When Nb3Pb4Se6 (P31m) is calculated with r²SCAN+rVV10, the net magnetic moment is 0.00 μB/atom.
When InNb2Ti4B10S2 (P-6m2) is calculated with r²SCAN, the density is 5.30 g/cm³, the energy above competing phases is 30 meV/atom, the cohesive energy is 6.38 eV/atom and the states at Fermi level is 0.22 per eV per atom.
We ran r²SCAN+rVV10 on the (116) surface of VGaAl2 (I4/mmm) and found that its work function is 4.45 eV.
When TbCrSi (P-62m) is calculated with r²SCAN, the density is 6.69 g/cm³, the energy above competing phases is 49 meV/atom and the states at Fermi level is 0.24 per eV per atom.
When a (201)-oriented surface of NiScEr (Pnma) (spin-paired calculation) is calculated with r²SCAN, the surface energy is 1.34 J/m2.
When Al2BeSi34C36 (Cm) is calculated with r²SCAN, the electronic permittivity by r2SCAN is 6.70.
We ran r²SCAN on Na7Nb2O9 (P-1) and found that its formation energy is -2.26 eV/atom.
When V5MnNa18Cl36 (P-1) is calculated with HSE, the calculated band gap is 1.99 eV.